Si_C defect near the SiO2/4H-SiC interface, polar-face model 3, SiC side of interface 1 between Si-face 4H-SiC(0001) and SiO2, depth 0.7 Å, site with bonds to 4 Si by HISS (remark: one site in one model; the same calculation in HSE06 missed its lab check) -> Fermi level above the 4H-SiC VBM at which charge states +2 and 0 have equal formation energy 0.30 eV